[r2SCAN+rVV10] clean Si(111)-2×2 with adatoms, band of the antisymmetric Sn-H stretch of SnH3 bonded to Si (2 modes per cell) at the reacting site after the step SnH4(g) → SnH3* + H* (at an adatom and the nearest rest atom (bare Si and bare Si)), 1.5 nm² cell (remark: not checked against measurements; this method's intensities are noisy on Si and Ge, and weak ones by twofold or more; the product may have lower forms): per-cell infrared absorption intensity for light polarized normal to the surface = 0.0 km/mol
[DFT-PBEsol] β-Si3N4(0001) with 6.0 NH2 and 6.0 NH per nm², band of the N-H stretch of hydrogen-bonded NH bonded to two Si (2 modes per cell) at the reacting site after the step N-H* + SiMe2(NMe2)2 → N-SiMe2(NMe2)* + HNMe2, 1.5 nm² cell (remark: not checked against measurements; the product may have lower forms; rough, from few k-points): I_IR per cell (in-plane, x + y) = 1400 km/mol
[r2SCAN+rVV10] α-cristobalite SiO2(101) with 4.9 single silanols per nm², band of the torsion of OH bonded to Hf (one mode per cell) at the reacting site before the step Hf-O-H* + SiH3(NiPr2) → Hf-O-SiH3* + HNiPr2 (earlier: HfCl4 binds at O-H and loses Cl as HCl, then H2O replaces the grafted group's Cl with OH, releasing HCl (three times)), 1.6 nm² cell (remark: not checked against measurements; less sure, as it couples to atoms that were held): per-cell infrared absorption intensity for light polarized normal to the surface = 24 km/mol